Simulation summary

- Si22C22O33H66 supercell representing low-k OSG (SiCOH) with one terminal methyl per Si, one HF molecule, at one cell's bottleneck, centred 0.51 Å from the nearest atom of the undisturbed glass, closest contact H to O 1.57 Å: r2SCAN on r2SCAN+rVV10 geometries (remark: not checked against measurements; the glass is a bond-switching model; a lower path may be missing) barrier to permeation (highest point of the easiest path through the glass, relative to the free gas) -0.05 eV, barrier to diffusion (highest point of the easiest path through the glass, relative to the lowest site) 0.42 eV
- densified glassy SiO2, one Cl2 molecule, at one cell's bottleneck, in a ring of 8 Si and 8 O atoms, centred 2.12 Å from the nearest atom of the undisturbed glass, closest contact Cl to O 2.65 Å: r2SCAN on r2SCAN+rVV10 geometries (remark: not checked against measurements; the glass is a bond-switching model; for the intact gas, which may also react with the glass; a lower path may be missing) barrier to permeation (highest point of the easiest path through the glass, relative to the free gas) 4.16 eV, barrier to diffusion (highest point of the easiest path through the glass, relative to the lowest site) 3.32 eV
- hydrogenated amorphous SiCN with 21 atomic percent hydrogen (simulated as Si46N32C26H28), one HCl molecule: PBE0-D3(BJ) on r2SCAN+rVV10 geometries (remark: not checked against measurements; the glass is a bond-switching model; for the intact gas, which may also react with the glass; may be too low, as a cell with no path isn't counted) barrier to permeation (highest point of the easiest path through the glass, relative to the free gas, median from one cell) 0.74 eV
- porous OSG (SiCOH) network of composition Si27C18O45H54 with three Si atoms for every two methyl groups, one CO molecule, at one cell's bottleneck, centred 2.93 Å from the nearest atom of the undisturbed glass, closest contact C to H 2.85 Å: r2SCAN+rVV10 (remark: not checked against measurements; the glass is a bond-switching model; what the saddle joins is unconfirmed; a lower path may be missing; the top is approximate, as no saddle converged) barrier to permeation (highest point of the easiest path through the glass, relative to the free gas) -0.13 eV, barrier to diffusion (highest point of the easiest path through the glass, relative to the lowest site) 0.11 eV, zero-point correction to the barrier to permeation 0.01 eV
- amorphous organosilicate dielectric (SiCOH) with a CH2 bridge fraction of 0.25 (model composition Si32C16O48H32), one NH3 molecule, at one cell's bottleneck, centred 1.67 Å from the nearest atom of the undisturbed glass, closest contact H to O 2.08 Å: rev-vdW-DF2 on r2SCAN+rVV10 geometries (remark: not checked against measurements; the glass is a bond-switching model) barrier to permeation (highest point of the easiest path through the glass, relative to the free gas) 0.12 eV, barrier to diffusion (highest point of the easiest path through the glass, relative to the lowest site) 0.53 eV
- Si42C10O64 model of amorphous silicon oxycarbide containing 9 at.% carbon and no hydrogen, one He atom, at one cell's bottleneck, in a ring of 10 Si, 1 C and 9 O atoms, centred 2.34 Å from the nearest atom of the undisturbed glass, closest contact He to O 2.38 Å: r2SCAN on r2SCAN+rVV10 geometries (remark: not checked against measurements; the glass is a bond-switching model) barrier to permeation (highest point of the easiest path through the glass, relative to the free gas) 0.16 eV, barrier to diffusion (highest point of the easiest path through the glass, relative to the lowest site) 0.16 eV
- non-crystalline Si4O5N2, one N2 molecule, at one cell's bottleneck, in a ring of 6 Si, 3 N and 3 O atoms, centred 1.89 Å from the nearest atom of the undisturbed glass, closest contact N to O 2.50 Å: r2SCAN+rVV10 (remark: not checked against measurements; a learned potential made the glass) barrier to permeation (highest point of the easiest path through the glass, relative to the free gas) 1.42 eV, barrier to diffusion (highest point of the easiest path through the glass, relative to the lowest site) 1.72 eV, zero-point correction to the barrier to permeation 0.06 eV
- a-SiC:H with 42 at.% H (modeled as Si40C44H60), one HCl molecule, at one cell's bottleneck, in a ring of 9 Si and 9 C atoms, centred 1.59 Å from the nearest atom of the undisturbed glass, closest contact H to H 1.17 Å: r2SCAN+rVV10 (remark: not checked against measurements; the glass is a bond-switching model; for the intact gas, which may also react with the glass; a lower path may be missing) barrier to permeation (highest point of the easiest path through the glass, relative to the free gas) 2.66 eV, barrier to diffusion (highest point of the easiest path through the glass, relative to the lowest site) 2.86 eV, zero-point correction to the barrier to permeation 0.07 eV
- amorphous AlN, one Kr atom: rev-vdW-DF2 on r2SCAN+rVV10 geometries (remark: not checked against measurements; a learned potential made the glass; in some cells a lower path may be missing, or the gas only turns or shifts at the saddle) barrier to permeation (highest point of the easiest path through the glass, relative to the free gas, median over 5 cells) 8.50 eV, barrier to diffusion (highest point of the easiest path through the glass, relative to the lowest site, median over 5 cells) 5.24 eV
- methylated silica glass (SiCOH) with three Si atoms per methyl group (simulation cell Si30C10O55H30), one H2 molecule, at one cell's bottleneck, centred 2.01 Å from the nearest atom of the undisturbed glass, closest contact H to H 2.19 Å: PBE0-D3(BJ) on r2SCAN+rVV10 geometries (remark: not checked against measurements; the glass is a bond-switching model) barrier to permeation (highest point of the easiest path through the glass, relative to the free gas) -0.01 eV, barrier to diffusion (highest point of the easiest path through the glass, relative to the lowest site) 0.12 eV
- phosphorus-doped oxide (PSG) with 1 P per 8 Si (Si32P4O74 cell), one NO molecule, at one cell's bottleneck, in a ring of 9 Si, 1 P and 10 O atoms, centred 2.25 Å from the nearest atom of the undisturbed glass, closest contact N to O 2.37 Å: r2SCAN on r2SCAN+rVV10 geometries (remark: not checked against measurements; the glass is a bond-switching model; the search can miss sites where the gas takes an electron or reacts) barrier to permeation (highest point of the easiest path through the glass, relative to the free gas) 0.75 eV, barrier to diffusion (highest point of the easiest path through the glass, relative to the lowest site) 0.83 eV
- amorphous SiOCN with 11% H (modelled as Si40O40N18C10H14), one He atom, at one cell's bottleneck, in a ring of 9 Si, 6 N and 3 O atoms, centred 1.66 Å from the nearest atom of the undisturbed glass, closest contact He to H 1.85 Å: rev-vdW-DF2 on r2SCAN+rVV10 geometries (remark: not checked against measurements; the glass is a bond-switching model) barrier to permeation (highest point of the easiest path through the glass, relative to the free gas) 0.26 eV, barrier to diffusion (highest point of the easiest path through the glass, relative to the lowest site) 0.32 eV
- hydrogenated amorphous silicon nitride (SiN:H) with 20% H (modelled as Si44N62H26), one HF molecule, at one cell's bottleneck, in a ring of 7 Si and 7 N atoms, centred 0.88 Å from the nearest atom of the undisturbed glass, closest contact H to H 1.09 Å: r2SCAN+rVV10 (remark: not checked against measurements; the glass is a bond-switching model; for the intact gas, which may also react with the glass) barrier to permeation (highest point of the easiest path through the glass, relative to the free gas) 2.19 eV, barrier to diffusion (highest point of the easiest path through the glass, relative to the lowest site) 3.12 eV, zero-point correction to the barrier to permeation 0.04 eV
- amorphous Al2SiO5, one He atom, at one cell's bottleneck, in a ring of 4 Al, 2 Si and 6 O atoms, centred 1.73 Å from the nearest atom of the undisturbed glass, closest contact He to O 2.11 Å: r2SCAN+rVV10 (remark: not checked against measurements; a learned potential made the glass) barrier to permeation (highest point of the easiest path through the glass, relative to the free gas) 0.94 eV, barrier to diffusion (highest point of the easiest path through the glass, relative to the lowest site) 0.96 eV, zero-point correction to the barrier to permeation 0.07 eV
- hydrogenated amorphous silicon carbonitride (SiCN:H) with 39% H (modelled as Si36N22C28H54), one H2 molecule, at one cell's bottleneck, centred 2.03 Å from the nearest atom of the undisturbed glass, closest contact H to H 2.22 Å: rev-vdW-DF2 on r2SCAN+rVV10 geometries (remark: not checked against measurements; the glass is a bond-switching model) barrier to permeation (highest point of the easiest path through the glass, relative to the free gas) 0.05 eV, barrier to diffusion (highest point of the easiest path through the glass, relative to the lowest site) 0.19 eV
- amorphous Nb2O5, one He atom, at one cell's bottleneck, in a ring of 6 Nb and 6 O atoms, centred 2.08 Å from the nearest atom of the undisturbed glass, closest contact He to O 2.35 Å: r2SCAN on r2SCAN+rVV10 geometries (remark: not checked against measurements; a learned potential made the glass) barrier to permeation (highest point of the easiest path through the glass, relative to the free gas) 0.21 eV, barrier to diffusion (highest point of the easiest path through the glass, relative to the lowest site) 0.22 eV